{"formula": "MgYAlGe2", "sg": "P3m1", "xc": "MVS", "density of states within about 0.2 eV of the Fermi level [states/eV per atom]": 0.088}
{"formula": "rhombohedral Ga₃Pt₃Sc (0001)", "sg": "R-3, no. 148", "case": "11.7 Å thick", "xc": "r2SCAN", "density of states within about 0.2 eV of the Fermi level [states/eV per atom]": 0.266}
{"formula": "NiCu2Al", "sg": "R3m", "case": "(11-20) surface, 6.5 Å film", "xc": "PBEsol", "density of states within about 0.2 eV of the Fermi level [states/eV per atom]": 0.611}
{"formula": "trigonal Ni₂Fe₇", "sg": "P-3m1, no. 164", "xc": "r2SCAN-L", "density of states within about 0.2 eV of the Fermi level [states/eV per atom]": 0.952, "spin polarisation near the Fermi level [%]": -67.40, "largest spin moment on one atom [μB]": 2.788}
{"formula": "RhMnTiHf", "case": "slab model of the (110) surface, ≈9 Å thick, Mn → Cu substitution at the outermost Mn sites", "xc": "PBEsol", "density of states within about 0.2 eV of the Fermi level [states/eV per atom]": 0.739}
{"formula": "Ba3MnN3", "sg": "P63/m", "case": "(0001) surface, 5.4 Å film", "xc": "PBEsol", "density of states within about 0.2 eV of the Fermi level [states/eV per atom]": 0.667, "spin polarisation near the Fermi level [%]": 61.77, "largest spin moment on one atom [μB]": 0.373}
{"formula": "rhombohedral Al₂NiSr", "sg": "R-3m, no. 166", "xc": "r2SCAN", "density of states within about 0.2 eV of the Fermi level [states/eV per atom]": 0.695, "mean Fermi velocity [10⁵ m/s]": 4.075}
{"formula": "orthorhombic Zr₃GeO", "sg": "Cmcm, no. 63", "xc": "vdW-DF2", "density of states within about 0.2 eV of the Fermi level [states/eV per atom]": 0.400}
{"formula": "tetragonal NiCoFe₃ (110)", "sg": "P4mm, no. 99", "case": "5.2 Å thick", "xc": "vdW-DF-C09", "density of states within about 0.2 eV of the Fermi level [states/eV per atom]": 1.115, "spin polarisation near the Fermi level [%]": -58.10, "largest spin moment on one atom [μB]": 2.977}
{"formula": "hexagonal SnPd₂Sc", "sg": "P6₃/mmc, no. 194", "xc": "PBEsol", "density of states within about 0.2 eV of the Fermi level [states/eV per atom]": 0.494, "shear modulus (Hill average) [GPa]": 44.02, "Young's modulus (Hill average) [GPa]": 119.0, "elastic constant C11 [GPa]": 221.5, "elastic constant C12 [GPa]": 106.8, "elastic constant C13 [GPa]": 90.72}
{"formula": "Zr3ZnN", "sg": "Cmcm", "case": "(110) surface, 12.7 Å film", "xc": "vdW-DF-cx", "density of states within about 0.2 eV of the Fermi level [states/eV per atom]": 0.898}
{"formula": "PdPt₃Hf₂", "case": "slab model of the (110) surface, ≈7 Å thick, Pd → Ni substitution at the outermost Pd sites", "xc": "PBEsol", "density of states within about 0.2 eV of the Fermi level [states/eV per atom]": 0.575}